First-principles data

Calculations on WMoN2 (Cc) (-1% biaxial strain in the (001) plane) with SevenNet-0 (machine-learned potential) yield a volume per atom of 10.2 Å³/atom.
With PET-MAD-S 1.6 (machine-learned potential), we obtain for trigonal Si3Sn (P3m1) (ε_[1-100] = +2.4%, uniaxial) a strain energy per atom of 4.333 meV/atom and a σ (uniaxial, tension positive) of 2.508 GPa.
With GGA-PBE, we obtain for CsNaTa2O6 (P4/mmm) (remark: doubtful) an average electron effective mass of 0.42 m_0.
Calculations on monoclinic HfS8Zr3 (Pm) with GGA-PBE yield a volume per atom of 20.6 Å³/atom.
With GGA-PBEsol, we obtain for trigonal As2Ga5N4Sb (P3m1) an electronic DOS in a window of about ±0.4 eV centered on the Fermi energy of 0.157 states/eV per atom.
With SevenNet-l3i5 (machine-learned potential), we obtain for Pd2ScHg (Fm-3m) (on the lattice of Pd2AuHg) an elastic modulus C11 of 124.6 GPa, an elastic modulus C12 of 143.5 GPa and an elastic modulus C44 of 45.32 GPa.
With GGA-PBE, we obtain for monoclinic GeNi3PtSi3 (Pm) ((001) biaxial strain, ε = -2.4%) an electronic DOS in a window of about ±0.2 eV centered on the Fermi energy of 0.345 states/eV per atom, a strain energy per atom of 12.90 meV/atom and a mean biaxial stress (tension positive) of -6.576 GPa.
With LAK, we obtain for rhombohedral Bi2MnS4 (R-3m) a largest local magnetic moment (spin contribution) of 4.447 μB.